Relaxed structures from a DFT study of (CH3)3CNH2 adsorbed on Ru(0001) precovered with 9.8 O per nm²

They can include metastable forms and reference structures, such as a clean host or a free molecule. Learned potentials proposed many of the starting structures, and made any amorphous part.

A slab (C4H11NO10Ru64), relaxed in rev-vdW-DF2 with the first 32 atoms held:
90
Lattice="10.8425 0 0 -5.4212 9.3898 0 0 0 25" pbc="T T F"
Ru 0 1.565 6
Ru 2.711 1.565 6
Ru 5.421 1.565 6
Ru 8.132 1.565 6
Ru -1.355 3.912 6
Ru 1.355 3.912 6
Ru 4.066 3.912 6
Ru 6.777 3.912 6
Ru -2.711 6.26 6
Ru 0 6.26 6
Ru 2.711 6.26 6
Ru 5.421 6.26 6
Ru -4.066 8.607 6
Ru -1.355 8.607 6
Ru 1.355 8.607 6
Ru 4.066 8.607 6
Ru 1.355 0.783 8.138
Ru 4.066 0.783 8.138
Ru 6.777 0.783 8.138
Ru 9.487 0.783 8.138
Ru 0 3.13 8.138
Ru 2.711 3.13 8.138
Ru 5.421 3.13 8.138
Ru 8.132 3.13 8.138
Ru -1.355 5.477 8.138
Ru 1.355 5.477 8.138
Ru 4.066 5.477 8.138
Ru 6.777 5.477 8.138
Ru -2.711 7.825 8.138
Ru 0 7.825 8.138
Ru 2.711 7.825 8.138
Ru 5.421 7.825 8.138
Ru 4.082 3.91 10.247
Ru 6.765 3.904 10.248
Ru -2.709 6.274 10.248
Ru -4.055 8.595 10.247
Ru -0.006 1.585 10.254
Ru 2.702 1.57 10.287
Ru 5.418 1.581 10.287
Ru 8.125 1.57 10.296
Ru -1.341 3.904 10.262
Ru 1.335 3.908 10.254
Ru -0.008 6.264 10.296
Ru 2.71 6.274 10.265
Ru 5.417 6.262 10.344
Ru -1.371 8.602 10.287
Ru 1.364 8.602 10.254
Ru 4.053 8.601 10.265
Ru 1.374 0.786 12.382
Ru 4.044 0.795 12.405
Ru 6.752 0.821 12.356
Ru 9.466 0.795 12.427
Ru 2.717 3.112 12.381
Ru 5.441 3.093 12.408
Ru 8.101 3.091 12.43
Ru -1.337 5.523 12.43
Ru 1.334 5.489 12.427
Ru 4.084 5.486 12.443
Ru -2.668 7.827 12.408
Ru -0.046 7.827 12.356
Ru 5.423 7.805 12.443
Ru -0.002 3.131 12.461
Ru 6.759 5.488 12.451
Ru 2.714 7.823 12.462
O 4.088 3.837 13.65
O -1.378 3.925 13.645
O 1.245 8.671 13.601
O 0.02 1.547 13.65
O 1.381 3.904 13.65
O 6.757 3.861 13.68
O -2.676 6.303 13.68
O 2.692 6.251 13.672
O -3.99 8.626 13.65
O 4.065 8.628 13.672
N 3.697 0.999 14.626
H 2.748 0.602 14.694
H 3.572 2.02 14.692
H 6.447 0.902 15.201
H -0.276 8.05 15.2
C 4.403 0.59 15.908
H 5.671 2.364 15.87
H -1.928 7.999 15.874
C 5.766 1.272 15.977
C -0.933 8.458 15.978
H 2.506 0.658 17.002
C 3.51 1.109 17.048
H 6.23 1.066 16.953
H 3.404 2.204 17.002
H -0.52 8.159 16.952
H 3.955 0.85 18.019

A slab (C4H11NO10Ru64), relaxed in rev-vdW-DF2 with the first 32 atoms held:
90
Lattice="10.8425 0 0 -5.4212 9.3898 0 0 0 25" pbc="T T F"
Ru 0 1.565 6
Ru 2.711 1.565 6
Ru 5.421 1.565 6
Ru 8.132 1.565 6
Ru -1.355 3.912 6
Ru 1.355 3.912 6
Ru 4.066 3.912 6
Ru 6.777 3.912 6
Ru -2.711 6.26 6
Ru 0 6.26 6
Ru 2.711 6.26 6
Ru 5.421 6.26 6
Ru -4.066 8.607 6
Ru -1.355 8.607 6
Ru 1.355 8.607 6
Ru 4.066 8.607 6
Ru 1.355 0.783 8.138
Ru 4.066 0.783 8.138
Ru 6.777 0.783 8.138
Ru 9.487 0.783 8.138
Ru 0 3.13 8.138
Ru 2.711 3.13 8.138
Ru 5.421 3.13 8.138
Ru 8.132 3.13 8.138
Ru -1.355 5.477 8.138
Ru 1.355 5.477 8.138
Ru 4.066 5.477 8.138
Ru 6.777 5.477 8.138
Ru -2.711 7.825 8.138
Ru 0 7.825 8.138
Ru 2.711 7.825 8.138
Ru 5.421 7.825 8.138
Ru -1.339 3.917 10.245
Ru 1.349 3.892 10.243
Ru -2.689 6.271 10.243
Ru 1.356 8.589 10.249
Ru 0.004 1.591 10.272
Ru 2.708 1.58 10.278
Ru 5.421 1.565 10.265
Ru 8.119 1.574 10.259
Ru 4.048 3.928 10.266
Ru 6.785 3.919 10.285
Ru -0.016 6.254 10.3
Ru 2.735 6.271 10.286
Ru 5.393 6.268 10.285
Ru -4.061 8.599 10.254
Ru -1.359 8.602 10.284
Ru 4.048 8.591 10.279
Ru 1.368 0.819 12.328
Ru 9.503 0.791 12.337
Ru -0.041 7.823 12.349
Ru 4.025 0.774 12.392
Ru 6.764 0.885 12.393
Ru -0.006 3.076 12.412
Ru 2.676 3.074 12.404
Ru 5.51 3.081 12.39
Ru 8.057 3.065 12.407
Ru -1.358 5.513 12.416
Ru 1.34 5.484 12.423
Ru 6.767 5.509 12.429
Ru -2.633 7.831 12.416
Ru 4.085 5.474 12.507
Ru 2.679 7.84 12.5
Ru 5.393 7.841 12.502
O 4.107 3.767 13.625
O -1.395 3.867 13.605
O -3.993 8.726 13.607
O 1.201 8.67 13.628
O 1.323 3.858 13.66
O 5.462 6.222 13.73
O -2.669 6.277 13.684
O 2.638 6.252 13.703
O 4.045 8.782 13.695
O 6.77 2.341 13.814
N 4.357 0.949 14.616
H 5.249 0.44 14.706
H 4.622 1.944 14.663
H 1.597 1.086 15.154
H -2.721 8.159 15.378
H 2.459 2.534 15.745
C 3.607 0.687 15.912
C 2.292 1.46 15.916
H -1.053 8.037 16.004
C -2.01 8.576 16.099
H 1.804 1.344 16.895
H 4.709 2.308 16.892
H 5.495 0.71 17.025
C 4.525 1.23 17.021
H -2.403 8.383 17.107
H 4.053 1.079 18.002

A slab (C4H11NO10Ru64), relaxed in rev-vdW-DF2 with the first 32 atoms held:
90
Lattice="10.8425 0 0 -5.4212 9.3898 0 0 0 25" pbc="T T F"
Ru 0 1.565 6
Ru 2.711 1.565 6
Ru 5.421 1.565 6
Ru 8.132 1.565 6
Ru -1.355 3.912 6
Ru 1.355 3.912 6
Ru 4.066 3.912 6
Ru 6.777 3.912 6
Ru -2.711 6.26 6
Ru 0 6.26 6
Ru 2.711 6.26 6
Ru 5.421 6.26 6
Ru -4.066 8.607 6
Ru -1.355 8.607 6
Ru 1.355 8.607 6
Ru 4.066 8.607 6
Ru 1.355 0.783 8.138
Ru 4.066 0.783 8.138
Ru 6.777 0.783 8.138
Ru 9.487 0.783 8.138
Ru 0 3.13 8.138
Ru 2.711 3.13 8.138
Ru 5.421 3.13 8.138
Ru 8.132 3.13 8.138
Ru -1.355 5.477 8.138
Ru 1.355 5.477 8.138
Ru 4.066 5.477 8.138
Ru 6.777 5.477 8.138
Ru -2.711 7.825 8.138
Ru 0 7.825 8.138
Ru 2.711 7.825 8.138
Ru 5.421 7.825 8.138
Ru 0.003 1.552 10.234
Ru 8.138 1.553 10.245
Ru 2.734 6.27 10.249
Ru -4.056 8.616 10.247
Ru 1.358 8.605 10.242
Ru 2.694 1.552 10.273
Ru 5.432 1.564 10.305
Ru -1.359 3.91 10.295
Ru 1.343 3.912 10.26
Ru 4.068 3.929 10.253
Ru 6.768 3.935 10.263
Ru 5.423 6.24 10.29
Ru -2.729 6.272 10.262
Ru -0.004 6.262 10.275
Ru -1.372 8.601 10.282
Ru 4.056 8.616 10.346
Ru 2.743 3.11 12.303
Ru -0.021 7.868 12.335
Ru 1.366 0.823 12.369
Ru 4.053 0.786 12.403
Ru 6.772 0.776 12.392
Ru 9.493 0.794 12.416
Ru 5.402 3.101 12.417
Ru 8.091 3.116 12.408
Ru 0.019 3.223 12.428
Ru -1.256 5.449 12.433
Ru 1.266 5.423 12.428
Ru -2.656 7.838 12.403
Ru 2.707 7.815 12.429
Ru 5.404 7.834 12.439
Ru 4.045 5.477 12.506
Ru 6.796 5.463 12.51
O 0.046 1.63 13.637
O 1.281 8.591 13.634
O -4.003 8.672 13.64
O 8.132 1.545 13.658
O 3.978 3.774 13.69
O 6.773 3.842 13.696
O 2.614 6.249 13.658
O -2.566 6.283 13.66
O 5.403 6.32 13.708
O 0.002 4.686 13.829
N 3.701 0.965 14.62
H 2.728 0.627 14.663
H 3.643 1.991 14.706
H -0.377 7.943 15.147
H 6.44 0.709 15.319
H -2.046 7.92 15.782
C 4.348 0.479 15.908
H 5.686 2.201 15.941
C -1.04 8.344 15.924
C 5.731 1.105 16.053
H 2.411 0.577 16.93
H -0.658 7.997 16.895
C 3.428 0.986 17.033
H 3.366 2.086 17.03
H 6.127 0.885 17.055
H 3.824 0.671 18.009

A slab (C4H11NO10Ru64), relaxed in rev-vdW-DF2 with the first 32 atoms held:
90
Lattice="10.8425 0 0 -5.4212 9.3898 0 0 0 25" pbc="T T F"
Ru 0 1.565 6
Ru 2.711 1.565 6
Ru 5.421 1.565 6
Ru 8.132 1.565 6
Ru -1.355 3.912 6
Ru 1.355 3.912 6
Ru 4.066 3.912 6
Ru 6.777 3.912 6
Ru -2.711 6.26 6
Ru 0 6.26 6
Ru 2.711 6.26 6
Ru 5.421 6.26 6
Ru -4.066 8.607 6
Ru -1.355 8.607 6
Ru 1.355 8.607 6
Ru 4.066 8.607 6
Ru 1.355 0.783 8.138
Ru 4.066 0.783 8.138
Ru 6.777 0.783 8.138
Ru 9.487 0.783 8.138
Ru 0 3.13 8.138
Ru 2.711 3.13 8.138
Ru 5.421 3.13 8.138
Ru 8.132 3.13 8.138
Ru -1.355 5.477 8.138
Ru 1.355 5.477 8.138
Ru 4.066 5.477 8.138
Ru 6.777 5.477 8.138
Ru -2.711 7.825 8.138
Ru 0 7.825 8.138
Ru 2.711 7.825 8.138
Ru 5.421 7.825 8.138
Ru 0 1.569 10.239
Ru 8.126 1.555 10.236
Ru 1.339 3.914 10.236
Ru -4.056 8.603 10.239
Ru 1.351 8.614 10.232
Ru 2.702 1.569 10.297
Ru 5.43 1.565 10.307
Ru -1.355 3.907 10.3
Ru 4.068 3.921 10.259
Ru 6.769 3.921 10.259
Ru -2.715 6.268 10.263
Ru 0.003 6.259 10.271
Ru 2.718 6.251 10.264
Ru 5.43 6.251 10.285
Ru -1.367 8.606 10.284
Ru 4.062 8.605 10.337
Ru -0.017 7.832 12.331
Ru 1.37 0.762 12.363
Ru 4.054 0.795 12.414
Ru 6.768 0.782 12.394
Ru 9.485 0.774 12.399
Ru 2.716 3.115 12.391
Ru 5.407 3.089 12.411
Ru 8.129 3.112 12.406
Ru -0.013 3.167 12.415
Ru -1.3 5.481 12.366
Ru 1.29 5.468 12.433
Ru -2.651 7.85 12.417
Ru 2.713 7.814 12.416
Ru 5.414 7.834 12.448
Ru 4.08 5.494 12.509
Ru 6.806 5.463 12.507
O 0.022 1.563 13.621
O 1.277 8.586 13.622
O 8.137 1.536 13.659
O 4.061 3.795 13.689
O 6.793 3.835 13.678
O 1.335 3.893 13.671
O -2.522 6.263 13.663
O 2.641 6.289 13.67
O 5.426 6.324 13.717
O -3.997 8.649 13.671
N 3.703 0.979 14.633
H 2.729 0.644 14.678
H 3.644 2.004 14.72
H -0.378 7.961 15.157
H 6.442 0.719 15.315
H -2.043 7.939 15.801
C 4.354 0.496 15.919
H 5.698 2.214 15.94
C -1.036 8.362 15.938
C 5.74 1.119 16.053
H -0.65 8.015 16.908
H 2.424 0.601 16.952
C 3.443 1.009 17.048
H 3.382 2.109 17.04
H 6.143 0.899 17.053
H 3.844 0.698 18.022
